Calculated properties

vdW-DF-C09 run on ScIn2N3 [Immm] finished: calculated max. energy gap near EF = 0.758 eV, calculated energy separation between the highest filled and lowest empty states = 0.758 eV